Q: What does HSE06 give for N substituting for O close to the interface between amorphous Al$_2$O$_3$ and bixbyite In$_2$O$_3$(001) (2.5 Å into the bixbyite In2O3 from interface 1) (remark: one site in one model; a metastable level; includes a wider rearrangement of the stack; this method missed its lab check)?
A: The ε(+3/+2) − E$_{VBM}$ of bixbyite In$_2$O$_3$ is 2.07 eV and the ε(+2/+1) − E$_{VBM}$ of bixbyite In$_2$O$_3$ is 1.75 eV.